Simulation summary

- FrAg2CuSe2 [C2/m, No. 12]: DFT-HSE06 theoretical minimum direct band gap 2.87 eV, theoretical E_gap with SO coupling 2.54 eV, theoretical SOC-corrected minimum direct gap 2.80 eV